First-principles data

r2SCAN predicts that UFe2Ge2 (space group I4/mmm) has a net magnetic moment μ of 0.50 Bohr magnetons per atom.

band alignment (HSE06, as a correction to r2SCAN+rVV10) predicts that the (100) surface of zircon-type AsO4Sc has a HSE06 barrier height min(Φe, Φh) from TiO2 (rutile) of 0.93 eV, a HSE06 hole injection barrier from rutile TiO2 of 0.93 eV and a CBO with respect to rutile TiO2 (HSE06, lowest-energy surface) of 1.72 eV.

r2SCAN+rVV10 predicts that double perovskite Ba2MgO6U has a rigidity modulus of 65 GPa and a Young's modulus of 165 GPa.

r2SCAN gives Ni5Pt2 (space group Cmmm) a cell volume per atom of 12.1 Å³ per atom.

r2SCAN+rVV10 gives Cu3SbSe4 (space group I-42m) a theoretical density of 5.84 g/cc, an E_hull (compound itself excluded from the hull) of 1 meV per atom, a cohesive energy per atom of 3.46 eV/atom and a D(EF) of 0.25 per eV per atom. As measured, Cu3SbSe4 (I-42m) has a density of 5.77 g/cm³ (stannite type, 298 K).

r2SCAN predicts that the (010) surface of Al5NaO12Ti2 (space group Pbam) has a valence band maximum below the vacuum level of 5.84 eV.

r2SCAN predicts that the (001) surface of ordered Ta0.5Nb1.5Se (space group C2/m) has a non-dissociative H2 adsorption energy with the r2SCAN functional of -0.34 eV.

r2SCAN predicts that NaRh4As3 (space group P4/mmm) has a theoretical density of 8.20 g/cc, an E_hull (compound itself excluded from the hull) of 9 meV per atom, a cohesive energy per atom of 4.51 eV/atom and a D(EF) of 0.24 per eV per atom.

PBEsol predicts that NaRh2O4 (space group Pnma) has a net magnetic moment μ of 0.00 Bohr magnetons per atom.

PBEsol predicts that the (110) surface of MgGeAs2 (space group I-42d) has a valence band maximum below the vacuum level of 5.23 eV.

r2SCAN gives the (20-1) surface of Pt6Si5 (space group P2_1/m) a surface energy per unit area of 1.67 J/m^2.

r2SCAN+rVV10 gives HgTl6 (space group R-3) a cell volume per atom of 28.2 Å³ per atom.